Relaxed structures from a DFT study of As on Se's site at the Se core of the 30° Shockley partial in ZnSe (F-43m)

They can include metastable forms and reference structures, such as a clean host or a free molecule. Learned potentials proposed many of the starting structures, and made any amorphous part.

Carriers that the clean core traps (288 Se and 288 Zn atoms, charge -2), relaxed in r2SCAN:
576
Lattice="21.4935 -19.6491 0.9503 20.2659 19.6491 -1.1305 0 0 16.0278" pbc="T T T"
Se 11.009 9.36 -0.541
Zn 27.236 10.263 -0.517
Se 27.236 12.69 -0.477
Se 15.683 6.095 -0.383
Zn 24.954 6.976 -0.409
Se 17.987 9.376 -0.377
Se 24.935 9.417 -0.426
Zn 13.331 10.169 -0.44
Zn 20.299 10.205 -0.374
Se 13.361 12.643 -0.434
Se 20.316 12.659 -0.352
Zn 15.687 13.454 -0.362
Zn 22.63 13.498 -0.382
Zn 22.722 3.685 -0.267
Se 22.661 6.133 -0.348
Zn 17.993 6.916 -0.346
Se 22.667 15.946 -0.313
Zn 18.076 16.754 -0.267
Se 25.245 -0.422 -0.068
Zn 20.609 0.405 -0.083
Zn 27.498 0.46 -0.088
Zn 13.641 0.341 0
Se 23.116 -3.682 0.095
Zn 18.448 -2.868 0.09
Zn 25.428 -2.881 0.122
Se 27.865 -6.95 0.248
Se 16.163 -3.695 0.157
Se 30.208 -3.635 0.237
Se 13.921 -6.978 0.342
Zn 30.191 -6.134 0.327
Zn 11.573 -2.86 0.366
Zn 9.29 -6.148 0.551
Se 9.282 -3.739 0.63
Zn 32.56 -2.921 0.575
Se 37.238 -3.729 0.662
Zn 4.724 -2.855 0.759
Se 39.694 -0.432 0.808
Se 4.796 -0.407 0.864
Se 32.773 -0.424 0.852
Zn 37.413 0.408 0.857
Zn 9.545 0.271 1.029
Zn 2.535 0.431 0.953
Se 37.582 2.859 1.059
Zn 5.117 3.677 1.187
Zn 33.08 3.794 1.204
Se 9.827 2.766 1.325
Se 33.064 6.212 1.276
Zn 30.746 0.667 1.409
Zn 7.52 6.891 1.381
Se 30.753 3.038 1.455
Se 12.168 6.041 1.527
Zn 28.409 7.034 1.463
Se 28.404 9.459 1.475
Zn 26.088 13.517 1.54
Zn 12.177 3.538 1.57
Se 26.128 6.164 1.591
Zn 14.482 6.877 1.608
Se 14.497 9.352 1.572
Se 21.466 9.395 1.628
Zn 16.814 10.177 1.624
Zn 23.772 10.232 1.584
Se 16.844 12.642 1.641
Se 23.777 12.674 1.612
Se 16.948 2.843 1.717
Se 23.897 2.859 1.745
Zn 19.243 3.664 1.743
Zn 26.162 3.725 1.664
Se 19.183 6.118 1.663
Zn 21.486 6.944 1.654
Zn 19.164 13.473 1.657
Se 19.217 15.93 1.728
Zn 21.541 16.776 1.705
Se 21.784 -0.419 1.936
Se 28.709 -0.412 1.94
Zn 17.149 0.393 1.921
Zn 24.066 0.413 1.918
Se 14.889 -0.437 1.988
Se 24.247 -16.766 2.102
Zn 19.636 -15.947 2.133
Se 19.628 -3.684 2.102
Se 26.637 -3.677 2.146
Zn 21.928 -2.87 2.086
Se 19.7 -13.495 2.208
Se 26.658 -13.506 2.215
Zn 22.023 -12.672 2.186
Se 22.039 -10.216 2.21
Zn 24.362 -9.406 2.223
Se 17.383 -6.95 2.236
Se 24.352 -6.945 2.19
Zn 19.688 -6.132 2.182
Zn 26.676 -6.148 2.235
Zn 14.98 -2.875 2.156
Zn 28.966 -2.897 2.198
Zn 15.12 -12.646 2.296
Se 29.02 -10.27 2.308
Se 15.103 -10.215 2.336
Zn 17.413 -9.391 2.252
Se 31.358 -6.967 2.349
Se 12.723 -3.748 2.335
Zn 31.341 -9.453 2.397
Zn 12.756 -6.159 2.354
Zn 10.457 -9.386 2.489
Se 10.444 -6.965 2.541
Zn 33.693 -6.19 2.514
Se 33.742 -3.712 2.581
Zn 8.145 -2.818 2.628
Se 5.836 -3.704 2.744
Zn 36.089 -2.91 2.669
Se 36.24 -0.441 2.847
Zn 40.86 0.416 2.82
Se 8.25 -0.452 2.906
Zn 6.039 0.373 2.85
Zn 33.989 0.454 2.877
Se 1.383 -0.414 2.95
Zn 36.473 3.711 3.075
Se 6.268 2.843 3.183
Se 34.151 2.887 3.186
Zn 8.672 3.5 3.347
Zn 31.906 7.027 3.297
Se 8.674 6.027 3.388
Zn 29.556 3.828 3.474
Se 29.586 6.241 3.454
Zn 10.99 6.87 3.508
Se 11.008 9.358 3.464
Zn 27.239 10.268 3.491
Se 27.239 12.696 3.53
Se 13.432 2.793 3.621
Se 15.689 6.098 3.623
Zn 24.956 6.979 3.598
Se 17.991 9.378 3.63
Se 24.938 9.42 3.581
Zn 13.33 10.169 3.566
Zn 20.302 10.208 3.633
Se 13.361 12.643 3.572
Zn 15.688 13.455 3.645
Zn 22.634 13.502 3.624
Se 27.333 2.892 3.673
Zn 15.725 3.631 3.696
Zn 22.723 3.686 3.74
Se 22.663 6.135 3.659
Zn 17.998 6.919 3.66
Se 20.32 12.662 3.656
Se 22.675 15.951 3.696
Zn 18.078 16.755 3.739
Se 20.436 2.854 3.76
Se 11.447 -0.52 3.86
Se 18.33 -0.419 3.943
Se 25.246 -0.422 3.939
Zn 20.61 0.406 3.926
Zn 27.498 0.461 3.919
Zn 13.655 0.32 3.982
Se 20.769 -16.778 4.127
Zn 23.102 -15.948 4.108
Se 23.117 -3.682 4.102
Zn 18.449 -2.866 4.098
Zn 25.429 -2.88 4.129
Se 23.171 -13.489 4.185
Zn 18.562 -12.666 4.22
Zn 25.504 -12.681 4.21
Se 18.566 -10.219 4.25
Se 25.527 -10.216 4.229
Zn 20.881 -9.4 4.214
Se 20.86 -6.948 4.188
Zn 16.214 -6.129 4.243
Zn 23.174 -6.139 4.186
Se 16.162 -3.691 4.167
Se 30.208 -3.635 4.243
Se 16.246 -13.495 4.287
Zn 27.861 -9.423 4.292
Se 27.865 -6.946 4.251
Zn 30.192 -6.133 4.332
Zn 13.943 -9.399 4.351
Se 13.92 -6.972 4.353
Zn 11.57 -2.848 4.352
Se 11.624 -10.197 4.477
Zn 9.288 -6.121 4.561
Se 9.27 -3.711 4.627
Zn 32.56 -2.92 4.582
Se 37.239 -3.728 4.669
Zn 4.732 -2.846 4.763
Se 39.697 -0.431 4.813
Se 4.827 -0.397 4.872
Se 32.773 -0.424 4.859
Zn 37.415 0.408 4.863
Zn 2.557 0.428 4.959
Se 37.583 2.859 5.066
Zn 5.111 3.686 5.167
Zn 33.081 3.794 5.211
Se 33.064 6.213 5.282
Zn 30.746 0.668 5.42
Se 9.897 2.765 5.412
Zn 7.513 6.913 5.353
Se 30.754 3.039 5.461
Se 12.186 6.081 5.535
Zn 28.41 7.037 5.47
Se 28.406 9.463 5.483
Zn 26.095 13.526 5.545
Zn 12.208 3.601 5.574
Se 26.129 6.166 5.598
Zn 14.502 6.897 5.613
Se 14.504 9.367 5.579
Se 21.47 9.399 5.635
Zn 16.821 10.186 5.63
Zn 23.776 10.238 5.591
Se 16.848 12.648 5.648
Se 23.784 12.683 5.62
Se 16.95 2.847 5.725
Zn 26.163 3.727 5.671
Se 19.185 6.122 5.671
Zn 21.488 6.948 5.661
Zn 19.168 13.477 5.664
Se 19.22 15.934 5.734
Zn 21.544 16.78 5.711
Zn 10.265 0.279 5.752
Se 23.898 2.861 5.752
Zn 19.247 3.667 5.75
Se 21.786 -0.418 5.943
Se 28.709 -0.411 5.947
Zn 17.151 0.399 5.931
Zn 24.068 0.414 5.926
Se 14.885 -0.431 5.998
Se 24.248 -16.765 6.106
Zn 19.638 -15.948 6.138
Se 19.63 -3.684 6.108
Zn 21.93 -2.87 6.093
Se 19.701 -13.496 6.215
Se 26.656 -13.497 6.213
Zn 22.024 -12.672 6.191
Se 22.041 -10.215 6.216
Zn 24.363 -9.406 6.228
Se 17.386 -6.95 6.242
Se 24.353 -6.944 6.197
Zn 19.69 -6.132 6.189
Zn 26.676 -6.148 6.241
Se 26.638 -3.676 6.153
Zn 14.986 -2.87 6.169
Zn 28.966 -2.897 6.205
Zn 15.121 -12.647 6.303
Se 29.018 -10.255 6.304
Se 15.105 -10.215 6.342
Zn 17.414 -9.391 6.259
Se 12.718 -3.729 6.333
Zn 31.344 -9.449 6.402
Se 31.359 -6.964 6.355
Zn 12.755 -6.148 6.363
Zn 10.458 -9.381 6.495
Se 10.445 -6.957 6.545
Zn 33.695 -6.189 6.521
Se 33.743 -3.71 6.587
Zn 36.091 -2.91 6.676
Zn 8.17 -2.844 6.662
Se 5.85 -3.687 6.752
Zn 40.862 0.417 6.825
Se 8.222 -0.424 6.936
Se 36.241 -0.44 6.853
Zn 5.989 0.455 6.871
Zn 33.99 0.455 6.883
Se 1.387 -0.41 6.952
Zn 36.474 3.711 7.082
Se 6.271 2.895 7.18
Se 34.152 2.887 7.192
Zn 8.668 3.632 7.33
Zn 31.907 7.028 7.303
Se 8.664 6.109 7.38
Zn 29.556 3.829 7.48
Se 29.587 6.242 7.46
Zn 11.002 6.887 7.521
Se 11.012 9.371 7.473
Zn 27.24 10.272 7.498
Se 27.241 12.702 7.537
Se 13.445 2.827 7.631
Se 15.693 6.108 7.633
Zn 24.957 6.981 7.605
Se 17.993 9.383 7.637
Se 24.94 9.423 7.588
Zn 13.335 10.176 7.575
Zn 20.305 10.211 7.641
Se 13.364 12.648 7.58
Zn 22.637 13.506 7.632
Se 27.334 2.892 7.68
Zn 15.749 3.647 7.712
Zn 22.724 3.688 7.747
Se 22.664 6.136 7.667
Zn 18.003 6.925 7.669
Se 20.322 12.665 7.663
Zn 15.69 13.458 7.652
Se 22.678 15.955 7.703
Zn 18.079 16.756 7.746
Se 20.437 2.855 7.768
Se 11.467 -0.465 7.917
Se 18.331 -0.419 7.949
Se 25.247 -0.421 7.946
Zn 20.611 0.407 7.933
Zn 27.499 0.461 7.926
Zn 13.709 0.391 7.996
Se 20.77 -16.777 8.133
Zn 23.102 -15.946 8.112
Se 23.118 -3.682 8.11
Zn 18.452 -2.866 8.104
Zn 25.43 -2.88 8.136
Se 23.172 -13.488 8.191
Zn 18.563 -12.667 8.227
Zn 25.505 -12.679 8.214
Se 25.528 -10.214 8.235
Zn 20.882 -9.4 8.221
Se 20.861 -6.948 8.195
Zn 16.217 -6.131 8.248
Zn 23.175 -6.139 8.193
Se 16.165 -3.692 8.173
Se 16.247 -13.495 8.293
Se 18.567 -10.219 8.257
Zn 27.861 -9.422 8.297
Se 27.865 -6.944 8.257
Zn 30.192 -6.131 8.339
Se 30.208 -3.633 8.25
Zn 11.561 -2.859 8.34
Zn 13.944 -9.399 8.355
Se 13.922 -6.971 8.353
Se 11.625 -10.195 8.481
Zn 9.294 -6.132 8.57
Zn 32.561 -2.919 8.588
Se 9.276 -3.71 8.653
Se 37.24 -3.726 8.676
Zn 4.734 -2.841 8.771
Se 39.697 -0.43 8.817
Se 4.822 -0.387 8.88
Se 32.773 -0.423 8.865
Zn 37.415 0.409 8.869
Zn 2.547 0.432 8.966
Zn 9.46 0.327 9.061
Se 37.584 2.86 9.073
Zn 5.104 3.694 9.181
Zn 33.081 3.794 9.217
Se 33.065 6.213 9.288
Zn 30.746 0.668 9.423
Se 9.81 2.796 9.356
Zn 7.505 6.93 9.374
Se 30.754 3.039 9.468
Se 12.167 6.045 9.543
Zn 28.41 7.037 9.477
Se 28.406 9.463 9.489
Zn 12.177 3.544 9.591
Se 26.129 6.166 9.605
Zn 14.483 6.88 9.623
Se 14.498 9.355 9.586
Se 21.47 9.399 9.642
Zn 16.815 10.179 9.637
Zn 23.776 10.238 9.599
Se 23.782 12.682 9.627
Zn 26.093 13.526 9.555
Se 16.953 2.846 9.737
Zn 26.163 3.727 9.678
Se 19.186 6.121 9.679
Zn 21.489 6.948 9.669
Se 16.846 12.644 9.655
Zn 19.165 13.475 9.671
Se 19.218 15.932 9.741
Zn 21.542 16.779 9.718
Se 23.897 2.86 9.759
Zn 19.249 3.666 9.76
Zn 17.145 0.394 9.935
Zn 24.067 0.414 9.933
Se 14.877 -0.426 10.007
Se 21.785 -0.419 9.951
Se 28.709 -0.411 9.954
Se 24.244 -16.762 10.112
Zn 19.638 -15.947 10.145
Se 19.63 -3.684 10.116
Zn 21.93 -2.87 10.1
Se 19.702 -13.495 10.222
Se 26.653 -13.491 10.222
Zn 22.024 -12.671 10.198
Se 22.041 -10.215 10.223
Zn 24.364 -9.406 10.236
Se 17.386 -6.95 10.249
Se 24.354 -6.944 10.204
Zn 19.69 -6.132 10.196
Zn 26.677 -6.148 10.248
Se 26.638 -3.676 10.16
Zn 14.977 -2.87 10.166
Zn 28.967 -2.897 10.212
Zn 15.122 -12.646 10.309
Se 15.105 -10.215 10.347
Se 29.016 -10.243 10.316
Zn 17.415 -9.391 10.266
Se 12.711 -3.724 10.33
Zn 31.344 -9.444 10.412
Se 31.359 -6.96 10.363
Zn 12.759 -6.139 10.359
Zn 10.459 -9.383 10.501
Zn 33.695 -6.187 10.529
Se 10.449 -6.959 10.552
Se 33.743 -3.709 10.595
Zn 36.09 -2.909 10.683
Zn 8.167 -2.843 10.693
Se 5.847 -3.688 10.76
Zn 40.858 0.417 10.831
Se 36.24 -0.439 10.859
Zn 5.968 0.426 10.907
Zn 33.989 0.455 10.89
Se 1.382 -0.411 10.959
Se 8.204 -0.425 10.97
Zn 36.474 3.712 11.089
Se 6.245 2.878 11.192
Se 34.152 2.887 11.199
Zn 8.631 3.61 11.339
Zn 31.907 7.025 11.309
Se 8.657 6.095 11.387
Zn 29.556 3.827 11.487
Se 29.586 6.24 11.466
Zn 10.995 6.878 11.526
Se 11.009 9.364 11.479
Zn 27.238 10.267 11.505
Se 27.238 12.696 11.544
Se 13.427 2.795 11.636
Se 15.684 6.097 11.638
Zn 24.955 6.979 11.612
Se 17.989 9.377 11.644
Se 24.937 9.42 11.595
Zn 13.332 10.171 11.581
Zn 20.301 10.207 11.647
Se 13.362 12.644 11.586
Zn 22.633 13.501 11.64
Se 27.333 2.891 11.686
Zn 15.726 3.632 11.716
Se 22.663 6.134 11.674
Zn 17.995 6.918 11.675
Se 20.318 12.661 11.67
Zn 15.688 13.455 11.659
Se 22.671 15.95 11.71
Se 11.472 -0.552 11.821
Se 20.437 2.853 11.777
Zn 22.724 3.686 11.755
Zn 18.076 16.755 11.752
Zn 20.606 0.405 11.939
Zn 27.499 0.46 11.933
Se 18.325 -0.42 11.955
Se 25.247 -0.423 11.953
Zn 13.65 0.339 12.027
Se 20.768 -16.777 12.141
Zn 23.1 -15.944 12.121
Se 23.118 -3.683 12.117
Zn 18.446 -2.867 12.11
Zn 25.43 -2.882 12.144
Se 23.17 -13.487 12.199
Zn 18.563 -12.666 12.234
Zn 25.503 -12.678 12.227
Se 25.527 -10.214 12.245
Zn 20.882 -9.4 12.228
Se 20.861 -6.948 12.203
Zn 23.175 -6.14 12.201
Se 16.158 -3.69 12.175
Se 16.247 -13.494 12.3
Se 18.567 -10.219 12.264
Zn 27.859 -9.417 12.31
Se 27.864 -6.941 12.267
Zn 16.214 -6.128 12.253
Zn 30.192 -6.13 12.348
Se 30.208 -3.632 12.258
Zn 13.943 -9.398 12.359
Se 13.919 -6.971 12.354
Zn 11.583 -2.852 12.399
Se 11.625 -10.199 12.487
Zn 9.291 -6.139 12.578
Zn 32.561 -2.919 12.596
Se 9.286 -3.725 12.662
Se 37.238 -3.728 12.683
Zn 4.727 -2.851 12.784
Se 39.694 -0.43 12.824
Se 4.797 -0.4 12.901
Se 32.774 -0.423 12.873
Zn 37.413 0.409 12.876
Zn 2.529 0.432 12.979
Zn 9.635 0.315 13.071
Se 37.583 2.86 13.08
Zn 5.098 3.689 13.199
Zn 33.081 3.794 13.224
Se 33.064 6.213 13.296
Zn 30.747 0.667 13.434
Se 9.821 2.798 13.351
Zn 7.505 6.922 13.385
Se 30.754 3.038 13.475
Se 12.168 6.05 13.548
Zn 28.409 7.033 13.483
Se 28.405 9.458 13.495
Zn 12.178 3.552 13.589
Se 26.128 6.163 13.612
Zn 14.484 6.88 13.63
Se 14.497 9.354 13.593
Se 21.467 9.396 13.649
Zn 16.814 10.178 13.644
Zn 23.773 10.235 13.606
Se 23.781 12.679 13.634
Zn 26.093 13.522 13.562
Se 16.945 2.842 13.739
Zn 26.162 3.725 13.685
Se 19.182 6.118 13.685
Zn 21.485 6.945 13.675
Se 16.844 12.642 13.662
Zn 19.162 13.472 13.678
Se 19.213 15.93 13.748
Zn 21.536 16.776 13.725
Se 23.897 2.859 13.767
Zn 19.242 3.663 13.765
Zn 17.139 0.391 13.944
Zn 24.066 0.412 13.939
Se 14.877 -0.434 14.022
Se 21.784 -0.42 13.956
Se 28.709 -0.412 13.961
Se 24.238 -16.763 14.123
Se 19.627 -3.684 14.121
Zn 21.928 -2.871 14.106
Zn 19.637 -15.947 14.154
Se 19.701 -13.495 14.23
Se 26.652 -13.496 14.232
Zn 22.024 -12.672 14.208
Se 22.041 -10.216 14.232
Zn 24.364 -9.407 14.246
Se 24.353 -6.946 14.213
Zn 19.688 -6.132 14.202
Se 26.638 -3.677 14.169
Zn 14.979 -2.873 14.178
Zn 28.966 -2.897 14.22
Zn 15.12 -12.646 14.315
Se 29.016 -10.249 14.324
Zn 17.413 -9.391 14.272
Se 17.383 -6.95 14.254
Zn 26.677 -6.15 14.26
Se 15.103 -10.214 14.353
Zn 31.344 -9.449 14.419
Se 31.359 -6.964 14.37
Zn 12.761 -6.16 14.371
Se 12.726 -3.751 14.359
Zn 10.458 -9.392 14.508
Zn 33.695 -6.189 14.536
Se 10.449 -6.971 14.556
Se 33.742 -3.711 14.602
Zn 36.09 -2.91 14.69
Zn 8.172 -2.848 14.691
Se 5.848 -3.693 14.767
Zn 40.85 0.417 14.84
Se 8.225 -0.426 14.901
Se 36.241 -0.44 14.867
Zn 5.984 0.417 14.907
Zn 33.99 0.455 14.898
Se 1.37 -0.414 14.969
Zn 36.473 3.712 15.096
Se 6.254 2.87 15.199
Se 34.152 2.887 15.206
Zn 8.644 3.597 15.348
Zn 31.906 7.025 15.318
Se 8.661 6.085 15.395
Zn 29.556 3.827 15.494
Se 29.586 6.239 15.474
Zn 10.996 6.873 15.535
Se 13.426 2.795 15.637
Se 27.333 2.891 15.694
Zn 15.724 3.629 15.72
Se 20.435 2.853 15.781
Se 11.461 -0.551 15.869
Se 18.33 -0.422 15.96
Se 20.767 -16.778 16.149
Zn 23.1 -15.946 16.135
Se 23.172 -13.488 16.208
Zn 18.562 -12.666 16.241
Zn 25.507 -12.684 16.24
Zn 20.88 -9.4 16.235
Se 20.859 -6.947 16.209
Zn 23.172 -6.139 16.207
Se 16.245 -13.493 16.307
Se 18.565 -10.218 16.271
Se 25.528 -10.218 16.254
Zn 27.863 -9.43 16.324
Zn 16.214 -6.132 16.262
Zn 13.943 -9.403 16.37
Se 11.623 -10.2 16.497
